Computed values

Task: estimate the r2SCAN+rVV10 result for a gain peak (mostly the C-C stretch of CH3 bonded to C) in the infrared difference spectrum (after less before, reacting groups only, field normal to the surface, 20 cm-1 line width) of the step O-H* + Hf(NEtMe)4 → O-Hf(NEtMe)3* + HNEtMe on amorphous SiO2 slab bearing 4.1 OH per square nanometer of surface (simulation cell of 1.5 nm²) (remark: such values missed their lab check in r2SCAN+rVV10; one small patch, and a learned potential made the glass; the product may have lower forms).
Answer: harmonic normal-mode frequency 1044 cm⁻¹

Q: What does PBEsol at r2SCAN's lattice give for the N_i–N_i pair in silicon (Si) (charge 0, C2h symmetry, local vibrational mode: the 2nd highest of 8, shared by the defect's N and N)?
A: The harmonic frequency calculated in the 64-atom host supercell with one k-point is 957 cm⁻¹.

Q: What does HSE06 at r2SCAN's lattice give for the H_i–H_i pair in zinc oxide (ZnO) (charge 0, C3v symmetry, local vibrational mode: the 2nd highest of 3, mainly a rattling of the whole H2 molecule, 2-fold degenerate)?
A: The mode frequency (harmonic) is 964 cm⁻¹.

Q: What does rev-vdW-DF2 give for the band of the symmetric Si-H stretch of SiH2 bonded to two Si (one mode per cell) at the reacting site after the step Si2H6(g) → Si2H5* + H* (at the two atoms of one dimer (bare Si and bare Si)) on clean Si0.25Ge0.75(001)-2×1 (simulation cell of 2.5 nm²) (remark: the product may have lower forms)?
A: The harmonic normal-mode frequency is 2102 cm⁻¹.

Task: estimate the PBEsol at r2SCAN's lattice result for the V_Hf–H_i pair in zircon-type hafnium silicate (charge -1, C1 symmetry, local vibrational mode: the 3rd highest of 3 found about its light atoms, in a phonon gap) (remark: its lab check passed, but had no case like this; further local modes may be missing; may lie within the host's longitudinal optical band).
Answer: mode frequency (harmonic) 703 cm⁻¹

Q: What does rev-vdW-DF2 give for the band of the antisymmetric C-H stretch of CH3 bonded to Si (6 modes per cell) at the reacting site after the step O-H* + SiMe3(NMe2) → O-SiMe3* + HNMe2 on amorphous Al2O3 with 7.2 OH per nm² (1.1 nm² cell) (remark: such values missed their lab check in r2SCAN+rVV10; one small patch, and a learned potential made the glass; the product may have lower forms)?
A: The intensity-weighted average harmonic wavenumber is 3004 cm⁻¹.

Task: estimate the DFT-r2SCAN result for the C_Si–H_i pair in 4H-silicon carbide (space group P63mc, hexagonal) (4H polytype, charge +1, Cs symmetry, local vibrational mode: the 3rd highest of 6) (remark: may lie within the host's longitudinal optical band).
Answer: mode frequency (harmonic) 998 cm⁻¹, harmonic frequency calculated in the 96-atom host supercell with one k-point 996 cm⁻¹, ω_harm (defect H → D) 991 cm⁻¹ and harmonic vibrational wavenumber after ¹²C → ¹³C isotopic substitution of the defect's C 983 cm⁻¹

Task: estimate the PBEsol at r2SCAN's lattice result for interstitial H next to interstitial O in bixbyite In2O3 (space group Ia-3) (charge -1, C3 symmetry, local vibrational mode: the 3rd highest of 5, 2-fold degenerate) (remark: its lab check passed, but had no case like this).
Answer: mode frequency (harmonic) 695 cm⁻¹

Task: estimate the ωB97X-D3(BJ) result for gaseous InHI⁺ (singlet, cation of: hydridoiodoindium).
Answer: mode 1 harmonic frequency (4 modes sorted low to high) 272 cm⁻¹, mode 2 harmonic frequency (4 modes sorted low to high) 418 cm⁻¹, mode 3 harmonic frequency (4 modes sorted low to high) 419 cm⁻¹ and mode 4 harmonic frequency (4 modes sorted low to high) 2040 cm⁻¹

Task: estimate the DFT-r2SCAN result for N on O's site next to interstitial H in HfO2 (space group Pca21) (charge 0, at a 3-fold site of O, C1 symmetry, local vibrational mode: the 3rd highest of 3, a bend or wag of H across its bond to N) (remark: may lie within the host's longitudinal optical band).
Answer: mode frequency (harmonic) 824 cm⁻¹ and localised-mode wavenumber in the harmonic approximation for ¹⁵N rather than ¹⁴N on the defect's N site 822 cm⁻¹

Q: What does DFT-PBEsol give for the band of the antisymmetric N-H stretch of hydrogen-bonded NH2 bonded to Si (6 modes per cell) on β-Si3N4(10-10) with 4.5 NH2/nm² and 4.5 NH/nm² (simulation cell of 1.3 nm²) (remark: such values missed their lab check in r2SCAN+rVV10)?
A: The intensity-weighted average harmonic wavenumber is 3438 cm⁻¹.

Task: estimate the rev-vdW-DF2 result for the band of the Al-N stretch of NH2 bonded to Al and Hf (one mode per cell) at the reacting site after the step N-H* + Hf(NEtMe)4 → N-Hf(NEtMe)3* + HNEtMe on AlN(10-10), with one NH2 on each top Al and one H on each top N (0.9 nm² cell) (remark: the product may have lower forms).
Answer: harmonic normal-mode frequency 654 cm⁻¹